First-principles data

Crystal  Symmetry  Case  Method  Formation enthalpy [eV]
Cu2ZnSiTe3S  Cm  neutral S vacancy, S-rich  DFT-r2SCAN  3.08
Sc-Co-Pt compound Sc₄CoPt₃  No. 47  neutral Pt vacancy defect (Vac(Pt)), μ_Pt at the Pt-rich limit  DFT-r2SCAN  2.39
Mn-Pt-In compound MnPt₅In  No. 123  neutral Mn vacancy defect (Vac(Mn)), μ_Mn at the Mn-rich limit  DFT-r2SCAN  2.84
shandite-type Pd₃Tl₂S₂  -  neutral S vacancy defect (Vac(S)), μ_S at the S-rich limit  DFT-r2SCAN  2.20
Mn-Fe-Ga compound MnFeGa  No. 62  neutral Mn vacancy defect (Vac(Mn)), μ_Mn at the Mn-rich limit  DFT-r2SCAN  1.59
Sr2CdAs2  Cmc21  neutral Cd vacancy, Cd-rich  DFT-r2SCAN  2.28
Lu2Cu2Ag  P4/mbm  neutral Cu vacancy, Cu-rich  DFT-r2SCAN  0.67
yttrium indium oxide Y₃InO₆  No. 148  neutral O vacancy defect (Vac(O)), μ_O at the O-rich limit  DFT-HSE06  5.39
LuAgSe2  P212121  neutral Se vacancy, Se-rich  r2SCAN+rVV10  2.87
bismuth indium gallium sulfide BiIn₂GaS₆  No. 11  neutral S vacancy defect (Vac(S)), μ_S at the S-rich limit  r2SCAN+rVV10  2.08
MgNiSi2O6  C2/c  neutral O vacancy, O-rich  r2SCAN+U  5.90
Nb7Ga  Im-3m  neutral Nb vacancy, Nb-rich  DFT-r2SCAN  2.44
Ti₈C₂N₃  No. 12  neutral N vacancy defect (Vac(N)), μ_N at the N-rich limit  DFT-r2SCAN  4.53
barium lead telluride BaPb₃Te₄  No. 65  neutral Te vacancy defect (Vac(Te)), μ_Te at the Te-rich limit  r2SCAN+rVV10  2.53
Al4B6O15  R3  neutral Al vacancy, Al-rich  r2SCAN+rVV10  13.57
gadolinium yttrium oxide Gd₃YO₆  No. 148  neutral Y vacancy defect (Vac(Y)), μ_Y at the Y-rich limit  DFT-r2SCAN  13.57
Na2MnGeO4  Pc  neutral Mn vacancy, Mn-rich  r2SCAN+U  4.86
ordered CdSe₀.₇₅S₀.₂₅  No. 31  neutral Cd vacancy defect (Vac(Cd)), μ_Cd at the Cd-rich limit  r2SCAN+rVV10  3.75
Hf-Pt-Zn compound HfPtZn  No. 62  neutral Zn vacancy defect (Vac(Zn)), μ_Zn at the Zn-rich limit  DFT-r2SCAN  1.53
hafnium molybdenum silicide HfMoSi  No. 62  neutral Hf vacancy defect (Vac(Hf)), μ_Hf at the Hf-rich limit  DFT-r2SCAN  4.02
cobalt pyroarsenate  No. 14  neutral O vacancy defect (Vac(O)), μ_O at the O-rich limit  r2SCAN+U  2.26
CaY₂Ge₄O₁₂  No. 67  neutral O vacancy defect (Vac(O)), μ_O at the O-rich limit  DFT-HSE06  3.57
Ca-Pt-Zn compound Ca₃PtZn₂  No. 62  neutral Pt vacancy defect (Vac(Pt)), μ_Pt at the Pt-rich limit  DFT-r2SCAN  2.60
Pb9As4S15  R3m  neutral S vacancy, S-rich  r2SCAN+rVV10  1.75